DFT results

When an In atom (with a share of the trapped electrons; neighbours O at 2.20 and 2.57 Å; nearest metal In at 3.46 Å; 2.91 Å from the defect) at interstitial H (charge -1; as a hydroxyl; nearest metals Zn at 2.4 Å, Zn at 2.4 Å, Ga at 2.6 Å, In at 2.9 Å and In at 3.5 Å) in InGaZnO4 in a low-density amorphous state at 5.24 g/cm³ is calculated with r²SCAN (remark: a learned potential made the glass; it may ionize in a larger cell; metals trap two of the electrons, and in HSE06 such forms are almost never as stable as charge +1), the gain of s electrons in the atom's sphere (relative to the same atom without the defect) is 0.43.

We ran harmonic transition-state theory on optB88-vdW//rev-vdW-DF2 on loss of one O atom from adsorbed WOF to the surface, forming WF* and O*, on Si-terminated WSi2(112) in the tetragonal phase (remark: the same calculation in rev-vdW-DF2 missed its lab check on barriers) and found that its log10 of the forward rate constant in s⁻¹ (200 °C) is 0.3, its log10 of the forward rate constant in s⁻¹ (300 °C) is 2.5 and its log10 of the forward rate constant in s⁻¹ (400 °C) is 4.1.

When monoclinic Nb6C5 (space group C2/m) (r2SCAN structure, axes c < a < b) is calculated with LAK, the mean Fermi velocity is 4.73 ×10⁵ m/s.

When N migration by the interstitial mechanism in Ti (space group P63/mmc) is calculated with PBEsol on rescaled r2SCAN geometries (remark: the same calculation in r2SCAN missed its lab check on diffusivities), the migration barrier for diffusion along [001] (without zero-point energy) is 2.39 eV and the migration barrier for diffusion along [001] (with zero-point energy from r2SCAN) is 2.36 eV.